crystal & system & theory & remark & result \\
\hline
substitutional Sn on an Zn site near the amorphous Al$_{2}$O$_{3}$/amorphous InGaZn$_{4}$O$_{7}$ interface & z = 1.4 Å into a-InGaZn$_{4}$O$_{7}$ (z = 0 at interface 2), bonding neighbors: 4 O & HSE & one site in one model & total spin magnetization in charge state +1 1 μB; Sn–O bond length, the shortest bond of the Sn atom, in charge state +1 2.024 Å; atomic charge of Sn in the intrinsic atomic orbital basis, charge state +1 1.42 e; maximum on-site spin moment from Hirshfeld partitioning, on Sn, charge state +1 0.34 μB \\
an O vacancy with added H near the interface of amorphous La2O3 on amorphous SiO2 & 0.5 Å into the amorphous La2O3 from interface 1 & HSE & one site in one model; the passivant doesn't stay bonded at the defect & total spin magnetization in charge state +2 1 μB; H–O bond length, the shortest bond of the H atom, in charge state +2 0.963 Å; atomic charge of H in the intrinsic atomic orbital basis, charge state +2 0.38 e; maximum on-site spin moment from Hirshfeld partitioning, on Si, charge state +2 0.67 μB \\
single O vacancy near where noncrystalline Al$_{2}$O$_{3}$ meets the (001) face of SnO & z = 4.9 Å into a-Al$_{2}$O$_{3}$ (z = 0 at interface 2), bonding neighbors: 3 Al & HSE06+D3(BJ) & one site in one model & total spin magnetization in charge state +1 1 μB; smallest Al-Al interatomic distance across the vacant site (charge state +1) 3.19 Å; maximum on-site spin moment from Hirshfeld partitioning, on Al, charge state +1 0.41 μB \\
V_C near the SiO$_{2}$/4H-SiC(11$\bar{2}$0) interface & distance to interface 1: 5.3 Å, within 4H-SiC, site coordination: 4 Si & HSE & one site in one model & total spin magnetization in charge state +2 0.00 μB; smallest Si-Si interatomic distance across the vacant site (charge state +2) 3.24 Å \\
one Se atom on free-standing graphene with a 21.8° tilt boundary of pentagons and heptagons & TS geometry for crossing the membrane & r2SCAN+rVV10 & bonds of the sheet break open & total magnetization 0.00 μB \\
interstitial H near the interface of HfSiO4 on Si(001) & 3.7 Å into the Si from interface 1, the upper (001) face of Si against HfSiO4, bonded to 2 Si at charge +1, bonded to 1 Si at charge -1 & HSE & one site in one model & total spin magnetization in charge state 0 1 μB; H–Si bond length, the shortest bond of the H atom, in charge state 0 1.583 Å; atomic charge of H in the intrinsic atomic orbital basis, charge state 0 -0.11 e; maximum on-site spin moment from Hirshfeld partitioning, on Si, charge state 0 0.26 μB \\
H-decorated V_N near the interface between SiO$_{2}$ and the polar Al$_{0.25}$Ga$_{0.75}$N surfaces & 1.3 Å from interface 1 on the Al$_{0.25}$Ga$_{0.75}$N side, metal-face Al$_{0.25}$Ga$_{0.75}$N(0001) in contact with SiO$_{2}$ & HSE & one site in one model; the passivant doesn't stay bonded at the defect; its depth differs with its charge & total spin magnetization in charge state +1 1 μB; H–O bond length, the shortest bond of the H atom, in charge state +1 0.989 Å; atomic charge of H in the intrinsic atomic orbital basis, charge state +1 0.35 e; maximum on-site spin moment from Hirshfeld partitioning, on Ga, charge state +1 0.46 μB \\
N on O's site with added H near the interface of amorphous SiO$_{2}$ on amorphous InGaZnO$_{4}$ (model 2) & z = 1.5 Å into amorphous InGaZnO$_{4}$, with z = 0 at interface 1 & HSE & one site in one model; the passivant doesn't stay bonded at the defect; its depth differs with its charge & total spin magnetization in charge state +6 0.00 μB \\
an adatom of Al on free-standing monolayer SnS (puckered) & - & HSE & such sites, shapes and spins missed their lab check & net spin magnetic moment (q = +2) 1 μB; d$_{NN}$(Al–S), q = +2 2.29 Å; Al height above the top atomic layer in charge state +2 0.84 Å; q$_{Bader}$(Al), charge state +2 1.53 e; net spin magnetic moment (q = +1) 0.0 μB; d$_{NN}$(Al–S), q = +1 2.59 Å \\
oxygen interstitial close to the amorphous Al$_{2}$O$_{3}$/amorphous SiO$_{2}$ interface & in a-Al$_{2}$O$_{3}$, 3.4 Å from interface 1, nearest neighbours 1 O + 1 Si (q = +1) and 2 Si (q = -2) & HSE & one site in one model; the defect moves or rebonds away from this site & total spin magnetization in charge state 0 0.00 μB; O–Si bond length, the shortest bond of the O atom, in charge state 0 1.557 Å; atomic charge of O in the intrinsic atomic orbital basis, charge state 0 -0.92 e \\
O vacancy with added H near the interface of orthorhombic Hf$_{0.5}$Zr$_{0.5}$O$_{2}$(100) on amorphous SiO$_{2}$ & z = 5.7 Å into amorphous SiO$_{2}$, with z = 0 at interface 1 & HSE & one site in one model & total spin magnetization in charge state 0 1 μB; H–Si bond length, the shortest bond of the H atom, in charge state 0 1.468 Å; atomic charge of H in the intrinsic atomic orbital basis, charge state 0 -0.18 e; maximum on-site spin moment from Hirshfeld partitioning, on Si, charge state 0 0.68 μB \\
Si on Ga's site with added H near the interface of Al2O3 on GaN(0001) & depth 6.1 Å in the GaN, Ga-polar (0001) face against Al$_{2}$O$_{3}$, interface 1 & HSE & one site in one model; the passivant doesn't stay bonded at the defect & total spin magnetization in charge state +1 1 μB; maximum on-site spin moment from Hirshfeld partitioning, on Ga, charge state +1 0.31 μB \\